Calculated properties

Crystal; Space group; System; Functional; Lowest zone-centre optic mode frequency (negative when imaginary) [1/cm]
HfS2; R-3m; at 1.5 GPa; HSE06+D3; 162.5
In2PAs; R3m, #160; +3% biaxial strain in the (0001) plane, other dimensions held; GFN1-xTB (tight binding); 26.38
Ba2PdAuP2; P-6m2; at 6 GPa; rev-vdW-DF2; 74.04
Ti3SiGe4; Amm2; on the lattice of Sn3SiGe4; SevenNet-0 (machine-learned potential); 15.50
Li4SrSb2; R-3m, #166; +3% shear strain between [1-100] and [0001]; PET-OMat-S (machine-learned potential); 62.64
Sr2Pb4Te5S; C2/m; -; r²SCAN; -25.07
K3MgCdBiO6; C2, #5; on the lattice of K3MgCoBiO6; HSE; 98.96
Zr3SeS; Cmcm, #63; -; PET-OMat-S (machine-learned potential); 77.63